Computed values

Calculations on Ag2CdSe4Sn in No. 7 with HSE06 hybrid DFT yield a theoretical band-gap energy of 0.99 eV.
With GW (G₀W₀@r²SCAN), we obtain for Al4Mg3N6 in No. 164 a theoretical band-gap energy of 2.22 eV.
With r2SCAN meta-GGA, we obtain for Co3Sb2TeYZr2 in No. 156 a theoretical band-gap energy of 1.14 eV.
Calculations on ordered LiW2O4I1.5Br3.5 in No. 2 with G0W0 with spin-orbit coupling yield a theoretical band-gap energy of 1.47 eV.
Calculations on Cr2Ge2Ni2O9 in No. 165 with r²SCAN+U yield a theoretical band-gap energy of 2.79 eV.
Calculations on Be2B3C2N7 in Cm with rev-vdW-DF2 yield a theoretical band-gap energy of 2.64 eV.
With HSE06 hybrid DFT, we obtain for ordered Zr0.75Ti0.25NbO3N in No. 1 a theoretical band-gap energy of 3.00 eV.
With DD-RSH-CAM with spin-orbit coupling, we obtain for AsO6TaTe in No. 4 a theoretical band-gap energy of 5.60 eV.